Formula & Symmetry & Method & Remark & E$_{mix}$ (ref. MgAg$_2$Zn and MgPd$_2$Zn, both P4/mmm) [meV atom⁻¹] \\
\hline
orthorhombic AgMg$_2$Pd$_3$Zn$_2$ & Fmmm, No. 69 & LDA (VWN) & doubtful: it includes the strain energy of another functional's geometry & 17.75 \\